Calculated properties

Q: What does SevenNet-0 (machine-learned potential) give for the (11-20) surface of MgPt2Zn2Ga2 [R-3m] (film thickness 8.6 Å)?
A: The surface energy σ is 0.80 J/m².

Task: estimate the DFT (PBEsol) result for the (101) surface of Ti4IrRh [P4/mmm] (11.6 Å film).
Answer: vacuum work function 3.37 eV

Task: estimate the r2SCAN meta-GGA result for neutral antisite magnesium on the copper sublattice in Mg3Y2Cu [R-3m] (24-atom host supercell).
Answer: average nearest-neighbor outward relaxation at the defect site 0.111 Å and maximum change in position of a host atom 0.115 Å

Q: What does r2SCANh give for neutral antisite iron on the aluminum sublattice in FeAlO4 [I41md] (36-atom host supercell) (remark: not the ground state)?
A: The total spin moment per cell is 19 μB and the highest spin magnetic moment among all atomic sites is 2.487 μB.

Q: What does HSE06 hybrid DFT give for BeZn4S5 [R3m]?
A: The calculated widest gap in the density of states around E_F is 3.639 eV and the calculated energy of the lowest unoccupied state relative to the highest occupied state is 3.639 eV.

Q: What does r2SCAN meta-GGA give for InScTl2Se4 [P2/m]?
A: The average volume per atom is 26.9 Å³/atom.

Task: estimate the BEEF-vdW result for HfCl2Br2 [P2/c].
Answer: formation energy -1.80 eV per atom

Q: What does DD-RSH-CAM give for substitutional arsenic on the oxygen site (5-fold site) in orthorhombic CaTiO3 [Pnma] (1/24 substitution)?
A: The calculated energy of the lowest unoccupied state relative to the highest occupied state is 1.841 eV, the total spin moment per cell is 1 μB and the highest spin magnetic moment among all atomic sites is 0.401 μB.

Task: estimate the HSE06 hybrid DFT result for neutral antisite tungsten on the germanium sublattice in W3MoGe2Si6 [C2/m] (36-atom host supercell).
Answer: DOS near E_F (about ±0.4 eV) 0.198 states/eV per atom

Q: What does PBEsol+DMFT give for LiNbO3-type MgTiO3 [R3c]?
A: The highest long-lived on-site d-electron moment in the paramagnetic (PM) phase is 0.015 μB and the max. d-shell μ_inst is 1.172 μB.

Q: What does MACE-MPA-0+D3(BJ) (machine-learned potential) give for substitutional bismuth on the gallium site (site 1 of 2) in 3R-GaSe (1/14 substitution)?
A: The substitution energy is 1.59 eV.

Q: What does OFR2 give for HfSnPt2Se8 [C2/m]?
A: The DOS near E_F (about ±0.4 eV) is 0.214 states/eV per atom.

Q: What does HISS give for the (100) surface of SrAg2GaS4 [I-42m] (6.7 Å film)?
A: The vacuum work function is 6.87 eV.

Q: What does DFT (PBEsol) give for substitutional bromine on the fluorine site in LiWF6 [Fm-3m] (1/24 substitution) (remark: doubtful: the cells may differ in a second way, such as a distortion that only some of them made, so their differences needn't come from the stated change)?
A: The avg. dopant–NN distance (2 neighbors) is 2.776 Å and the ΔV/V (per-atom volumes) is 15.60 %.

Task: estimate the r2SCAN meta-GGA result for C substituting for O (3-fold site) in orthorhombic CaZrO3 [Pnma] (1 in 24) (remark: doubtful: two programs disagree under PBEsol).
Answer: highest spin magnetic moment among all atomic sites 1.179 μB

Task: estimate the BEEF-vdW result for substitutional silver on the copper site in Y5CuTe4 [I4/m] (1/4 substitution) (remark: doubtful: it includes the strain energy of another functional's geometry).
Answer: substitution energy 0.06 eV